A Si_Hf center in zircon-type hafnium silicate (net spin 2 μB at charge +2 and 1 μB at charge +1) was studied in r2SCAN meta-GGA (remark: the same atoms are lower as another defect; one charge would lose its carrier to a band), where its configuration-coordinate difference ΔQ between the q = +2 and q = +1 equilibrium geometries equals 1.93 amu^½ Å and its ΔR_max between charge states +2 and +1 equals 0.12 Å.

The reaction O(surface) + 2 HF(g) → 2 F(surface) + H2O(g) on initially bare tetragonal SrTiO3(001), SrO-ended, after replacing 2.5 O per nm² by 2 F each (1.21 nm² cell) was studied in RPBE//r2SCAN+rVV10 (remark: not checked against measurements), where its mean energy of reaction for building up this coverage from zero equals -2.46 eV and its avg. reaction energy, initial coverage 0.8 nm⁻², final coverage as stated equals -2.39 eV.